First-principles data

Compound, Case, Theory, Remark, "one third of the trace of the 95Mo hyperfine tensor A, atom with the most spin, charge state -1 [MHz]"
Mo replacing Si near the interface of amorphous SiO2 on a single MoS2 layer, "at a depth of 3.1 Å in amorphous SiO2 from interface 2, 4-fold coordinated by O", HSE06+D3(BJ), one site in one model; the defect moves or rebonds away from this site; this method missed its lab check, 131.0